According to PBE, RuPtRh2Ni2 (space group C2/m) (remark: doubtful: it includes the strain energy of another functional's geometry) has a formation energy referenced to the C2/m phases of RuRh3Ni2 and RuPt3Ni2 of -4.366 meV per atom.